When Ag₄BrClI₂ [I4mm] is calculated with PBEsol+D3(BJ) (remark: doubtful: it includes the strain energy of another functional's geometry), the energy of mixing from Ag2ClI and Ag2BrI in the P4mm structure is 3.257 meV/atom.